Compound	Symmetry	System	Theory	Remark	Calculated E_g [eV]
orthorhombic Ag3AsSe4	Pmn2_1, #31	(1 0 0) surface, t_film = 15.9 Å	HSE	-	1.38
monoclinic MnMo2V6	C2/m, #12	(0 1 0) surface, t_film = 8.5 Å	HSE	-	0.00
cubic ZnMoZrHf	F-43m, #216	(1 1 0) surface, t_film = 9.3 Å	optB88-vdW	-	0.00
V5Ru6Zn	Cmmm	-	HSE	-	0.00
tetragonal PbHfMg2	P4/mmm, #123	-	GGA-PBEsol	-	0.00
FeRh2Pt	I-4m2	(100) surface, 7.6 Å film	PBEsol+DMFT	-	0.00
trigonal Si6Ge5C	P31m, #157	-	GFN1-xTB (tight binding)	-	0.43
tetragonal Sn3In	I4/mmm, #139	-	HISS	-	0.00
triclinic GaAl3Te10	P1, #1	-	rVV10	doubtful: it relaxed to a cell whose proportions differ from the given one's by over 8%	0.64
LaCu2	-	(110) film, about 13 Å thick, with Ag for the outermost Cu	vdW-DF-cx	-	0.00
rhombohedral ZnLa3N	R-3c, #167	(11-20) surface, t_film = 10.6 Å	HSE	-	0.00
monoclinic Y5LaN6	C2/m, #12	-	r2SCAN+rVV10	-	0.55
hexagonal Na6AsBi	P-6m2, #187	(11-20) surface, t_film = 13.1 Å	HISS	-	0.54
tetragonal IrCs2ClBr5	I4mm, #107	-	BEEF-vdW	-	0.00
orthorhombic Pd2NiV4	Cmmm, #65	-	HISS+SOC	-	0.00
rhombohedral ZnCd2BeS4	R3m, #160	-	vdW-DF2	-	1.45